{"formula": "HfBaSb2O8", "sg": "C2/m", "case": "using the BaHfAs2O8 cell parameters", "xc": "DFT (r2SCAN)", "computed E_gap [eV]": 2.95}
{"formula": "NaHCl2", "sg": "Pnnm", "case": "+4.5% [010] uniaxial strain, lateral dimensions fixed", "xc": "DD-PBE0", "computed E_gap [eV]": 8.74}
{"formula": "HgFeO", "sg": "C2/m", "case": "AFM stacking of FM (010) layers", "xc": "vdW-DF-C09", "computed E_gap [eV]": 0.00}
{"formula": "2H-TaLiSe2", "sg": "P6_3/mmc", "xc": "HSE06@PBE", "computed E_gap [eV]": 0.97}
{"formula": "Sn2SSe", "sg": "Pmc2_1", "xc": "GW (G0W0@PBE)", "computed E_gap [eV]": 0.78}
{"formula": "Mo2Y2C3", "sg": "C2/m", "xc": "AM05", "computed E_gap [eV]": 0.00}
{"formula": "MnLaSbO6", "sg": "P312", "case": "biaxial ε_∥ = +1%, (0001) plane", "xc": "HISS", "computed E_gap [eV]": 4.71}
{"formula": "Te3As4", "sg": "R-3m", "case": "-1.2% biaxial strain in the (0001) plane", "xc": "r²SCAN+D4", "computed E_gap [eV]": 0.00}